First-principles data

Within HSE06 hybrid DFT, rhombohedral Gd₃YO₆ in R-3 is found to have a theoretical largest gap near E_F of 5.458 eV, a theoretical energy gap between occupied and unoccupied states of 5.458 eV and a largest on-site spin moment of 6.921 μ_B.

A neutral P-on-Ga antisite defect (site 1 of 3) in orthorhombic Ga₃Al₂P₄Sb in Imm2 (50-atom supercell) was studied in HSE06 hybrid DFT, where its avg. 1NN radial relaxation around the defect (+ outward, − inward) equals 0.019 Å and its maximum host-atom displacement equals 0.174 Å.

Within r2SCAN meta-GGA, Rh substituting for Cu in wurtz-stannite Cu₂CdSiS₄ (1 out of 8) is found to have a lattice constant a of 7.602 Å, a unit cell dimension b of 6.458 Å, a c-axis length of 6.268 Å, an average distance from the dopant site to its 4 nearest neighbors of 2.401 Å and a lattice volume change on a per-atom basis of 0.602 %.

Within PET-OMat-S (machine-learned potential), rhombohedral SrAu₄CuGa₂ in R-3m is found to have a volume of 20.1 Å³/atom.

Within r2SCAN meta-GGA, monoclinic Be₁₂Ti in C2/m is found to have a lattice constant a of 8.420 Å, a unit cell dimension b of 7.324 Å and a c-axis length of 4.153 Å.

Within DFT-LDA, As substituting for Si in rhombohedral Co₃Al₃Si in R-3m (1 out of 4) (remark: doubtful: it includes the strain energy of another functional's geometry) is found to have a substitutional energy of 0.90 eV.

Within vdW-DF2, V substituting for Ge in alpha-PbO2-type GeO2 in Pbcn (1 in 8) is found to have a substitutional energy of -3.03 eV.

a (110)-oriented monoclinic Mg₈Pt₂Ni surface in C2/m (8.5 Å thick) was studied in WC (remark: doubtful: it includes the strain energy of another functional's geometry), where its surface energy per unit area equals 1.18 J/m^2.

Within HSE06 hybrid DFT, a neutral vacant Ca site in tetragonal Ba₂CaAu in P4/mmm (32-atom supercell) is found to have a DOS near E_F (about ±0.4 eV) of 0.881 states/eV per atom.

A (100) film of Pd8Ag (about 8 Å thick ({110} on the underlying cubic axes)) was studied in r2SCAN meta-GGA, where its E_vac − E_F equals 4.61 eV.

Within r2SCAN meta-GGA, a (100)-oriented tetragonal Mg₄CuZn surface in I422 (6.5 Å thick) (remark: doubtful) is found to have a DOS near E_F (about ±0.2 eV) of 0.401 states/eV per atom.

tetragonal Ta₃Nb₂Au in P4/mmm was studied in mTASK, where its DOS near E_F (about ±0.4 eV) equals 0.849 states/eV per atom.

a (110)-oriented tetragonal ordered TaW₀.₅Mo₀.₅ surface in P4/mmm (9.1 Å thick) was studied in PET-MAD-S 1.6 (machine-learned potential), where its surface energy per unit area equals 2.96 J/m^2.

Within DFT (PBEsol), a (010)-oriented fergusonite CeNbO₄ surface (5.6 Å thick) is found to have a surface energy per unit area of 1.22 J/m^2.

Within DFT (PBEsol), the (110) surface of CuBiSF2 in Cmcm (7.3 Å film) is found to have an ionization potential of 5.68 eV.

monoclinic CaMgLa₄Se₆ in P2/m was studied in r2SCAN meta-GGA, where its DOS near E_F (about ±0.4 eV) equals 0.384 states/eV per atom.